Simulation summary

When a free-standing HfO2 slab (parent phase: polar orthorhombic Pca21, orientation: (101), cation layers: 8) (polarization along c, 1 NH2⁻ adsorbed on the positive surface and 1 H⁺ on the negative surface per 36 Å² cell) is calculated with HSE06 on r2SCAN+rVV10 geometries (remark: not checked against measurements; sensitive to the arrangement of H; the k-mesh can miss a band edge), the electron affinity (EA) based on the bulk conduction band edge, on the face with positive polarisation charge is 1.16 eV and the electron affinity of the P− face measured from the bulk E_C is 0.72 eV.

When a substrate-free ZrO2 film 6 cation layers thick, cut parallel to the (001) plane of the monoclinic P21/c crystal (-1.5% in-plane biaxial strain, unpassivated) is calculated with one-shot HSE06 on r2SCAN+rVV10 orbitals and geometries (remark: not checked against measurements; the k-mesh can miss a band edge), the χ (bulk CBM, two-surface average) is 3.16 eV.

When a substrate-free Hf0.5Zr0.5O2 film 6 cation layers thick, cut parallel to the (010) plane of the monoclinic P21/c crystal (layer-by-layer Hf/Zr alternation, 1 O per surface exchanged for Cl (2 Cl per O) in a 27 Å² cell) is calculated with r2SCAN+rVV10 (remark: not checked against measurements; the k-mesh can miss a band edge), the E_EA from the bulk CB edge on the high-vacuum-level side of the film is 4.30 eV and the electron affinity from the bulk CBM at the surface with the lower vacuum level is 3.89 eV.

We ran HSE06 on r2SCAN+rVV10 geometries on anatase TiO2 (110) (bulk I41/amd, free-standing slab, 12 cation layers) (no adsorbates) (remark: not checked against measurements; the k-mesh can miss a band edge) and found that its χ (bulk CBM, two-surface average) is 4.34 eV.